ordered inverse spinel Zn2SnO4 (space group P4122, no. 91), tin-site silver, with the pure elements as reservoirs | HSE06 hybrid DFT (remark: not checked against measurements) | formation energy with the Fermi level at midgap: 7.12 eV | most stable charge state with the Fermi level at midgap: -1 e | defect formation energy at the valence band maximum (q = +1): 6.18 eV | defect formation energy at the valence band maximum (q = 0): 7.17 eV | defect formation energy at the valence band maximum (q = -1): 8.78 eV | defect formation energy at the valence band maximum (q = -2): 11.46 eV
interstitial C at the 52.2° Σ75 asymmetric GB in bcc Mo with (3 -4 0)/(2 -11 10) planes, site ranked 133 of 140 from the most stable by a learned potential, 0.67 solute atoms per nm² | PBEsol + Landauer transport (remark: the same calculation in r2SCAN missed its lab check on pure metals' clean boundaries) | solute-induced increase in specific grain boundary resistance: 0.022 fΩ m² | Sharvin-corrected specific resistance: 0.928 fΩ m² | average probability that an electron coming from the (3 -4 0) grain is reflected: 53.4 % | average probability that an electron coming from the (2 -11 10) grain is reflected: 52.7 % | areal Landauer conductance: 0.5713 ×10¹⁵ S/m²